Calculated properties

Within DFT (r2SCAN), BaInSi (space group P63/mmc) is found to have a formation energy of -0.5 eV/atom.

Cu3MoS4 (space group P-43m) was studied in DFT (r2SCAN), where its shear modulus equals 17.6 GPa, its Young's modulus equals 46.3 GPa, its Poisson ratio equals 0.32, its density equals 4.25 g/cm³, its hydrostatic bulk modulus equals 42.3 GPa and its universal anisotropy index equals 0.04.

CaMn4Al8 intermetallic (space group I4/mmm, no. 139) was studied in DFT (r2SCAN), where its plasma frequency equals 1.66 eV, its rms Fermi velocity equals 1.97 ×10⁵ m/s, its resistivity times mean free path equals 38.3 ×10⁻¹⁶ Ω m², its lowest plasma frequency equals 1.60 eV, its highest plasma frequency equals 1.69 eV and its resistivity times mean free path along best axis equals 37.3 ×10⁻¹⁶ Ω m².

C10H8Br2HgN2S2 (space group C2/c) was studied in r2SCAN+rVV10, where its electron density of states mass equals 4.0 m_e, its effective density of conduction states at 300 K equals 2e+20 per cm³, its distance to the next conduction band equals 0.00 eV, its hole mass equals 6.6 m_e, its hole density of states mass equals 11 m_e and its effective density of valence states at 300 K equals 8.6e+20 per cm³.

Within DFT (r2SCAN), MgTi2Pt3 (space group Cmmm) is found to have a plasma frequency of 2.53 eV, a rms Fermi velocity of 2.65 ×10⁵ m/s, a resistivity times mean free path of 23.4 ×10⁻¹⁶ Ω m², a lowest plasma frequency of 2.14 eV, a highest plasma frequency of 2.75 eV and a resistivity times mean free path along best axis of 21.3 ×10⁻¹⁶ Ω m².

Within DFT (r2SCAN), Mg3Sc2TaN6 (space group C2/m) is found to have an interband ε2 (0.5 eV) of 20, an interband ε2 (0.75 eV) of 10, an interband ε2 (1 eV) of 4.1, an interband ε2 (1.25 eV) of 2.9, an interband ε2 (1.5 eV) of 2.3 and an interband ε2 (2 eV) of 1.3.

Within DFT (r2SCAN), Mg6Cu7 intermetallic (space group R-3m, no. 166) is found to have a mean Bader charge (Mg) of 1.44 e and a mean Bader charge (Cu) of -1.17 e.

Within r2SCAN+rVV10, ZrTeSe4 (space group P2/m, no. 10) is found to have a hole density of states mass of 0.53 m_e, an effective density of valence states at 300 K of 9.7e+18 per cm³ and a distance to the next valence band of 0.45 eV.

Within DFT (r2SCAN), LiCe3Pu3S8 (space group R-3m) is found to have a calculated band gap of 0.3 eV.

Ba3Mn2MoO9 (space group P-3m1) was studied in r2SCAN+U, where its quadrupole coupling size (Mo) equals 0.131 MHz and its highest NQR line (Mo) equals 0.039 MHz.

Within r2SCAN + SOC, C19H14NP (space group P-1, no. 2) is found to have a valence spin splitting of 0.00 meV, a valence spin splitting coefficient α of 0.00 eV Å, a conduction spin splitting of 0.00 meV and a conduction spin splitting coefficient α of 0.00 eV Å.

Within DFT (r2SCAN), Sc2Rh intermetallic (space group I4/mcm, no. 140) is found to have a width of hyperbolic range of 0.00 eV and a mean interband ε2 from 800 to 2500 nm of 33.

Sr3Zn2In4 intermetallic (space group C2/m, no. 12) was studied in DFT (r2SCAN), where its interband ε2 (3 eV) equals 11 and its interband ε2 (5 eV) equals 3.8.

DyIr2B2 (space group Fddd) was studied in DFT (r2SCAN) (remark: metallic, and in good metals electrons carry most of the heat), where its bulk over shear modulus equals 4.05, its longitudinal sound speed equals 4.65 km/s, its transverse sound speed equals 2.00 km/s, its mean sound speed equals 2.26 km/s, its Debye temperature equals 276 K and its minimum lattice thermal conductivity equals 0.81 W/(m K).

Ta2V4Ga3C3 (tantalum vanadium gallium carbide) (space group C2/c, no. 15) was studied in DFT (r2SCAN), where its volume equals 13 Å³/atom.

Within r2SCAN+rVV10, GaBi intermetallic (space group Fmmm, no. 69) is found to have an interband ε2 (0.5 eV) of 86, an interband ε2 (0.75 eV) of 65, an interband ε2 (1 eV) of 69, an interband ε2 (1.25 eV) of 46, an interband ε2 (1.5 eV) of 40 and an interband ε2 (2 eV) of 29.